Calculated properties

Al$_3$NiRu$_2$ (space group P4/mmm, tetragonal), uniaxial [001] strain of +1.6%, laterally clamped by DFT (r2SCAN) => DOS near E$_F$ (about ±0.2 eV) 0.522 states/eV per atom, energy relative to the unstrained structure 3.132 meV atom⁻¹, tension-positive uniaxial stress 5.264 GPa
MnRhCoGe (space group F-43m) by PET-OMat-S (machine-learned potential) => lowest optical phonon frequency at Γ (imaginary shown as negative) 188.5 1/cm